DFT results

r2SCAN on r2SCAN+rVV10 geometries gives the reaction Si-CH3 + H2S → Si-SH + CH4 of one molecule with one Si-CH3 bond in carbon-doped oxide (SiCOH) with one CH3 for every three Si (amorphous Si30C10O55H30 model) (at one 1.84 Å bond picked as typical, with the attacked Si bonded to 3 O and 1 C, and the leaving C to 3 H and 1 Si at angles of 110°, 111° and 111° to the bond) (remark: barely checked against measurements; the glass is a bond-switching model; probably about 0.2 eV too low, to judge by coupled cluster on molecules; the saddle has a second imaginary mode) an E_TS (vs. free gas + empty glass) of 2.71 eV and a barrier to reaction from the molecule's energetically most favourable state beside the bond of 2.82 eV.
r2SCAN+rVV10 predicts that the reaction Si-O + H2S → Si-SH + H-O of one molecule with one Si-O bond in amorphous SiOC (9 at.% C, no H, modeled as Si42C10O64) (at one 1.63 Å bond picked as typical, with the attacked Si bonded to 4 O, and the leaving O to 2 Si at an angle of 134° to the bond) (remark: barely checked against measurements; the glass is a bond-switching model; probably about 0.2 eV too low, to judge by coupled cluster on molecules) has an E_TS (vs. free gas + empty glass) of 2.44 eV and a barrier to reaction from the molecule's energetically most favourable state beside the bond of 2.93 eV.
HSE06-D3(BJ)//r2SCAN+rVV10 predicts that the etch step (*N)3SiF + HF(g) + HF(g) → (*N)2SiF2 + *NH + HF(g) (HF breaking the Si-N back bond, with a second HF as the proton's relay) on amorphous Si3N4 with 4.3 NH2 and 4.3 NH per nm² (at the Si that starts bonded to F at 1.60, N at 1.73, N at 1.76 and N at 1.78 Å, whose 1.78 Å bond breaks, 1.16 nm² cell) (remark: r2SCAN+rVV10 missed its lab check on barriers; a higher saddle may lie on the way; its edge-sharing tetrahedra may be unusually reactive; one patch of a glass that a learned potential made; one site of one small amorphous model; the surface is metastable, as it has a lower form) has a saddle-point energy relative to the separated-reactant asymptote of -0.55 eV and a reverse barrier height measured from the adsorbed product state of 1.78 eV.
HSE06-D3(BJ)//r2SCAN+rVV10 with a ωB97M-V cluster correction gives the reaction Ga-O-H* + Ti(OMe)4 → Ga-O-Ti(OMe)3* + MeOH (next cycle's ligand exchange; following O-H* + GaMe3 → O-GaMe2* + CH4 and then O-GaMe2* + H2O → O-GaMe(OH)* + CH4 and then O-GaMe(OH)* + H2O → O-Ga(OH)2* + CH4; the grafted Ga is bonded to one O and one OH of the surface) on α-cristobalite SiO2(101) with a single-silanol density of 4.9 nm⁻² (1.63 nm² cell) (remark: r2SCAN+rVV10 missed its lab check on barriers; the reference surface relaxed to a lower form; the starting fragment isn't quite the equation's) a saddle-point energy relative to the reactant asymptote of -1.18 eV and an E_a,rev (from adsorbed products) of 0.18 eV.
r2SCAN+rVV10 predicts that the reaction Nb-O + H2S → Nb-SH + H-O of one molecule with one Nb-O bond in a-Nb2O5 (at one 1.83 Å bond picked for a low product, with the attacked Nb bonded to 5 O, and the leaving O to 2 Nb at an angle of 109° to the bond) (remark: barely checked against measurements; a learned potential made the glass; probably about 0.2 eV too low, to judge by coupled cluster on molecules; the search is unsure in glasses with a metal; the attacked bond doesn't fully break) has an E_TS (vs. free gas + empty glass) of 0.21 eV and a barrier to reaction from the molecule's energetically most favourable state beside the bond of 0.46 eV.
r2SCAN on r2SCAN+rVV10 geometries predicts that the reaction Si-H + H2 → Si-H + H2 of one molecule with one Si-H bond in a-SiCN:H with 21 at.% H (modeled as Si46N32C26H28) (at one 1.49 Å bond picked as typical, with the attacked Si bonded to 1 H, 2 N and 1 C, and the leaving H to 1 Si) (remark: barely checked against measurements; the glass is a bond-switching model; other bonds change too; this glass's gap and easiest reactions may be those of defects; probably about 0.2 eV too low, to judge by coupled cluster on molecules) has an E_TS (vs. free gas + empty glass) of 2.61 eV and a barrier to reaction from the molecule's energetically most favourable state beside the bond of 2.66 eV.
rev-vdW-DF2 on r2SCAN+rVV10 geometries predicts that the reaction Si-O + H2O → Si-OH + H-O of one molecule with one Si-O bond in a-TiSi2O6 (at one 1.61 Å bond picked for a low transition state, with the attacked Si bonded to 4 O, and the leaving O to 1 Si and 2 Ti at angles of 111° and 138° to the bond) (remark: barely checked against measurements; a learned potential made the glass; other bonds change too; probably about 0.2 eV too low, to judge by coupled cluster on molecules; the search is unsure in glasses with a metal; the attacked bond doesn't fully break; counted from a lower form of the glass) has an E_TS (vs. free gas + empty glass) of -0.13 eV.
PBE0-D3(BJ) on r2SCAN+rVV10 geometries predicts that the reaction Si-O + HCl → Si-Cl + H-O of one molecule with one Si-O bond in B-doped silica glass with B/Si = 4/15 (simulated as Si30B8O72) (at one 1.61 Å bond picked as typical, with the attacked Si bonded to 4 O, and the leaving O to 2 Si at an angle of 144° to the bond) (remark: barely checked against measurements; the glass is a bond-switching model; probably about 0.2 eV too low, to judge by coupled cluster on molecules) has an E_TS (vs. free gas + empty glass) of 1.55 eV and a barrier to reaction from the molecule's energetically most favourable state beside the bond of 1.95 eV.
r2SCAN+rVV10 predicts that the reaction Ge-Se + H2O → Ge-OH + H-Se of one molecule with one Ge-Se bond in a-GeSe (at one 2.43 Å bond picked for a low transition state, with the attacked Ge bonded to 2 Se and 2 Ge, and the leaving Se to 2 Ge at an angle of 94° to the bond) (remark: barely checked against measurements; a learned potential made the glass; probably about 0.2 eV too low, to judge by coupled cluster on molecules; the highest of 2 saddles) has an E_TS (vs. free gas + empty glass) of 0.43 eV and a barrier to reaction from the molecule's energetically most favourable state beside the bond of 0.68 eV.
r2SCAN on r2SCAN+rVV10 geometries predicts that the reaction Ta-N + H2 → Ta-H + H-N of one molecule with one Ta-N bond in a-Ta3N5 (mean over 3 typical bonds) (remark: barely checked against measurements; a learned potential made the glass; probably about 0.2 eV too low, to judge by coupled cluster on molecules; the search is unsure in glasses with a metal; many such bonds gave no path; at some sites the attacked bond doesn't fully break) has an E_TS (vs. free gas + empty glass) of 2.02 eV.
r2SCAN on r2SCAN+rVV10 geometries predicts that the reaction Si-OH + CH3OH → Si-OCH3 + H2O of one molecule with one Si-OH bond in a-SiO2 with OH:Si = 1:6 (Si36O75H6 cell) (at one 1.61 Å bond picked for a low transition state, with the attacked Si bonded to 4 O, and the leaving O to 1 H and 1 Si at an angle of 120° to the bond) (remark: barely checked against measurements; the glass is a bond-switching model; probably about 0.2 eV too low, to judge by coupled cluster on molecules) has an E_TS (vs. free gas + empty glass) of 0.82 eV and a barrier to reaction from the molecule's energetically most favourable state beside the bond of 0.92 eV.
r2SCAN+rVV10 gives the reaction S-S + HCl → S-Cl + H-S of one molecule with one S-S bond in amorphous GeS2 (mean over 2 typical bonds) (remark: barely checked against measurements; a learned potential made the glass; probably about 0.2 eV too low, to judge by coupled cluster on molecules; many such bonds gave no path; the molecule may have easier ways to react) an E_TS (vs. free gas + empty glass) of 1.49 eV and a barrier to reaction from the molecule's energetically most favourable state beside the bond of 1.72 eV.
r2SCAN on r2SCAN+rVV10 geometries gives the reaction Si-CH3 + H2S → Si-SH + CH4 of one molecule with one Si-CH3 bond in hydrogenated amorphous silicon carbide (SiC:H) with 42% H (modelled as Si40C44H60) (at one 1.85 Å bond picked for a low transition state, with the attacked Si bonded to 4 C, and the leaving C to 3 H and 1 Si at angles of 105°, 111° and 116° to the bond) (remark: barely checked against measurements; the glass is a bond-switching model; probably about 0.2 eV too low, to judge by coupled cluster on molecules) an E_TS (vs. free gas + empty glass) of 2.31 eV and a barrier to reaction from the molecule's energetically most favourable state beside the bond of 1.84 eV.
PBE0-D3(BJ) on r2SCAN+rVV10 geometries gives the reaction Zn-O + NH3 → Zn-NH2 + H-O of one molecule with one Zn-O bond in a-ZnSnO3 (at one 1.96 Å bond picked for a low product, with the attacked Zn bonded to 4 O, and the leaving O to 3 Zn and 1 Sn at angles of 98°, 109° and 148° to the bond) (remark: barely checked against measurements; a learned potential made the glass; other bonds change too; probably about 0.2 eV too low, to judge by coupled cluster on molecules; the search is unsure in glasses with a metal; the attacked bond doesn't fully break; includes a lasting rearrangement of the glass) an E_TS (vs. free gas + empty glass) of 1.62 eV.
PBE0-D3(BJ) on r2SCAN+rVV10 geometries gives the reaction Ge-Se + H2S → Ge-SH + H-Se of one molecule with one Ge-Se bond in a-GeSe2 (at one 2.4 Å bond picked for a low transition state, with the attacked Ge bonded to 4 Se, and the leaving Se to 2 Ge at an angle of 81° to the bond) (remark: barely checked against measurements; a learned potential made the glass; probably about 0.2 eV too low, to judge by coupled cluster on molecules) an E_TS (vs. free gas + empty glass) of 0.61 eV and a barrier to reaction from the molecule's energetically most favourable state beside the bond of 1.12 eV.
r2SCAN+rVV10 gives the reaction Si-Si + HCl → Si-Cl + H-Si of one molecule with one Si-Si bond in amorphous hydrogenated silicon-rich nitride (SiN:H) with 13 atomic percent hydrogen (simulation cell Si52N56H16) (at one 2.43 Å bond picked for a low transition state, with the attacked Si bonded to 3 N and 1 Si, and the leaving Si to 1 H, 2 N and 1 Si at angles of 106°, 110° and 117° to the bond) (remark: barely checked against measurements; the glass is a bond-switching model; probably about 0.2 eV too low, to judge by coupled cluster on molecules; the highest of 2 saddles; the attacked bond doesn't fully break; a higher saddle may lie on the way) an E_TS (vs. free gas + empty glass) of 0.78 eV and a barrier to reaction from the molecule's energetically most favourable state beside the bond of 1.24 eV.
r2SCAN+rVV10 gives the reaction Hf-N + H2 → Hf-H + H-N of one molecule with one Hf-N bond in amorphous Hf2Si2O5N2 (at one 2.01 Å bond picked for a low transition state, with the attacked Hf bonded to 3 O and 2 N, and the leaving N to 4 Hf at angles of 96°, 103° and 151° to the bond) (remark: barely checked against measurements; a learned potential made the glass; probably about 0.2 eV too low, to judge by coupled cluster on molecules; the search is unsure in glasses with a metal; the attacked bond doesn't fully break) an E_TS (vs. free gas + empty glass) of 0.49 eV and a barrier to reaction from the molecule's energetically most favourable state beside the bond of 0.42 eV.
rev-vdW-DF2//r2SCAN+rVV10 gives the etch step (*NH)(*O)SiF2 + HF(g) + NH3(g) → (*NH)SiF3 + *OH + NH3(g) (HF breaking the Si-O back bond, with NH3 as the proton's relay; once the site has reacted with 1 HF) on amorphous Si2N2O with 1.7 NH2, 3.4 OH and 3.4 NH per nm² (at the Si that starts bonded to F at 1.58, F at 1.60, O at 1.62 and N at 1.68 Å, whose 1.62 Å bond breaks, 1.18 nm² cell) (remark: r2SCAN+rVV10 missed its lab check on barriers; a higher saddle may lie on the way; its edge-sharing tetrahedra may be unusually reactive; one patch of a glass that a learned potential made; one site of one small amorphous model; the surface is metastable, as it has a lower form) a saddle-point energy relative to the separated-reactant asymptote of 0.07 eV and a reverse barrier height measured from the adsorbed product state of 0.73 eV.
r2SCAN on r2SCAN+rVV10 geometries predicts that the reaction Si-C + H2S → Si-SH + H-C of one molecule with one Si-C bond in Si40O40N18C10H14 model of amorphous SiOCN with 11 at.% hydrogen (at one 2.03 Å bond picked for a low transition state, with the attacked Si bonded to 1 O, 1 N and 2 C, and the leaving C to 4 Si at angles of 99°, 115° and 116° to the bond) (remark: barely checked against measurements; the glass is a bond-switching model; probably about 0.2 eV too low, to judge by coupled cluster on molecules; the highest of 2 saddles) has an E_TS (vs. free gas + empty glass) of 1.73 eV and a barrier to reaction from the molecule's energetically most favourable state beside the bond of 1.98 eV.
r2SCAN+rVV10 predicts that the reaction As-As + HCl → As-Cl + H-As of one molecule with one As-As bond in a-As2Se3 (at one 2.52 Å bond picked as typical, with the attacked As bonded to 2 Se and 1 As, and the leaving As to 2 Se and 1 As at angles of 93° and 106° to the bond) (remark: barely checked against measurements; a learned potential made the glass; other bonds change too; probably about 0.2 eV too low, to judge by coupled cluster on molecules; the highest of 4 saddles) has an E_TS (vs. free gas + empty glass) of 1.48 eV and a barrier to reaction from the molecule's energetically most favourable state beside the bond of 1.74 eV.
rev-vdW-DF2//r2SCAN+rVV10 predicts that the reaction O-AlMeCl* + O3 → O-AlCl(OOOMe)* (oxidant's insertion; following O-H* + AlMe2Cl → O-AlMeCl* + CH4; the grafted Al is bonded to one O and two OH of the surface) on (0001)-oriented α-Al2O3 with a hydroxylated surface, 15.3 bridge-bonded OH per nm² (1.37 nm² cell) (remark: not checked against measurements; a barrierless path may exist; a higher saddle may lie on the way; one determinant describes ozone poorly; the saddle covers only a later part of the step) has a ΔE_TS with reactants at infinite separation as reference of -1.25 eV.
HSE06-D3(BJ)//r2SCAN+rVV10 predicts that the etch step Cl(g) → Cl (on its neighbour Si), with none of the surface's bonds parted (the first reaction of Cl• near the Si-Si back bond of (*Si)2SiF2; once the site has reacted with 1 F2) on (2×1) Si(100) with F on every dimer atom, one each (1.18 nm² cell) (remark: this method missed its lab check on barriers; a barrierless path may exist; a lower path may exist; another bond may react more easily; its electronic state is in doubt; semilocal DFT tends to lower or remove radicals' barriers; the etchant has already bound at the start; the path was followed in a higher electronic state; the saddle may be that of another motion; without the halogen atom's spin-orbit coupling) has a saddle-point energy relative to the separated reactants of -1.03 eV.
r2SCAN on r2SCAN+rVV10 geometries predicts that the reaction Si-O + HBr → Si-Br + H-O of one molecule with one Si-O bond in amorphous fluorinated silicon oxide (SiOF) with 7 at.% fluorine (simulation cell Si36F8O68) (mean over 3 typical bonds) (remark: barely checked against measurements; the glass is a bond-switching model; probably about 0.2 eV too low, to judge by coupled cluster on molecules; at some sites the attacked bond doesn't fully break) has an E_TS (vs. free gas + empty glass) of 2.00 eV and a barrier to reaction from the molecule's energetically most favourable state beside the bond of 1.96 eV.
rev-vdW-DF2//r2SCAN+rVV10 predicts that the reaction PH3(g) → PH2* + H* (dissociative adsorption) at two neighbouring top atoms (bare Si and bare Si) on otherwise H-covered 4H-SiC(0001) (0.98 nm² cell) (remark: r2SCAN+rVV10 missed its lab check on barriers; a spin crossing wasn't calculated; its electronic state is in doubt) has a ΔE_TS with reactants at infinite separation as reference of -1.08 eV.